DFT results

Task: estimate the PBE result for Cr_W in tetragonal MoWGe2Si2 [No. 99] (1 in 4).
Answer: electronic DOS in a window of about ±0.4 eV centered on the Fermi energy 0.200 states/eV per atom

Task: estimate the PBEsol result for the (10-10) surface of PdTe2 [P-3m1] (7.0 Å film).
Answer: ⟨d_NN⟩ 2.631 Å, film thickness (nucleus to nucleus) 5.417 Å and separation of the closest pair of atoms 2.628 Å

Q: What does PBEsol give for the (001) surface of PdNiGe [P4/nmm] (12.4 Å film)?
A: The ⟨d_NN⟩ is 2.415 Å, the film thickness (nucleus to nucleus) is 10.28 Å and the separation of the closest pair of atoms is 2.352 Å.

Q: What does r²SCAN give for monoclinic Cd2Zn3MgO6 [No. 8]?
A: The effective mass of electrons is 0.18 m_e.

Task: estimate the B3LYP result for trigonal Al3In3P3Sb2As(10-10) [No. 157] (6.3 Å film).
Answer: ionization energy 5.62 eV

Task: estimate the PBEsol result for hexagonal AgBaAs [No. 194].
Answer: formation enthalpy -0.79 eV/atom

Task: estimate the PBE result for Bi_Mn in tetragonal manganous sulfide [No. 119] (1 in 16).
Answer: substitutional energy 2.14 eV

Q: What does PBE give for Si_Co⁰ (site 1 of 2) in orthorhombic NiCo3Si8 [No. 65] (24-atom cell)?
A: The electronic DOS in a window of about ±0.4 eV centered on the Fermi energy is 0.269 states/eV per atom.

Q: What does GFN1-xTB (tight binding) give for trigonal Mo4S2Se5Te [No. 156]?
A: The elastic stiffness c13 is 12.55 GPa, the elastic stiffness c33 is 87.81 GPa, the elastic stiffness c44 is 8.09 GPa and the ν (Hill average) is 0.277.

Task: estimate the PBE result for a (100) slab of titanium trialuminide (about 10 Å thick, with Ag for the outermost Al).
Answer: net magnetic moment μ 0.10 μ_B/atom

Task: estimate the PBE result for BaCd2CSe [P3m1] (under -1% of biaxial strain in the (0001) plane (on the ordered crystal's own axes)).
Answer: a 4.233 Å and lattice parameter c 7.792 Å

Task: estimate the PBEsol result for rhombohedral ordered Cd0.8Hg0.2Te [No. 160].
Answer: G_H 14.09 GPa, E_VRH 37.99 GPa, elastic stiffness c11 64.55 GPa, elastic stiffness c12 32.30 GPa and elastic stiffness c13 28.33 GPa

Q: What does PBE give for beta-carborundum(110) (15.5 Å film, hydrogen-capped)?
A: The ionization energy is 5.05 eV.

Task: estimate the HSE06@PBE result for a (100) film of In2AlN3 (about 10 Å thick (on the ordered crystal's own axes), with Sb for the outermost In).
Answer: electron affinity 2.98 eV

Q: What does PET-OMat-S+D3(BJ) (machine-learned potential) give for Zn_Ga in rhombohedral AlGaSc2O6 [No. 146] (1 in 4)?
A: The substitutional energy is 2.33 eV.

Task: estimate the MS2 result for orthorhombic AlGa2As3(010) [No. 44] (18.1 Å film).
Answer: ionization energy 5.32 eV